Computed values

With PBEsol on HSE06 geometries, we obtain for Nb on Si's site in diamond cubic Si [Fd-3m] (charge -1, spin 1, about Td symmetry, nucleus: Nb with 4 Si at 2.50 Å, part of the defect and with the most spin) (remark: transition-metal guests' couplings missed their lab check; the orbital term is left out, and may be large) an anisotropic hyperfine constant b of ⁹³Nb (A∥ = a + 2b) of 0.00 MHz.